{"formula": "Ti4CrC5", "sg": "I4/m", "xc": "r2SCAN", "average volume per atom [A^3/atom]": 9.8}
{"formula": "Rb₂CaO₂", "sg": "I-42d", "xc": "HSE06", "theoretical energy band gap [eV]": 3.66}
{"formula": "CaCo₃As₈O₁₆", "sg": "P2/m", "xc": "r2SCAN", "average volume per atom [A^3/atom]": 14.8}
{"formula": "Na₃Bi₂O₆", "sg": "P2", "xc": "HSE06", "theoretical smallest direct gap [eV]": 1.53}